Simulation summary

Y3Zr2N4 [P-3m1], (02-27)-oriented surface by DFT-r2SCAN → E_surf 1.25 J m-2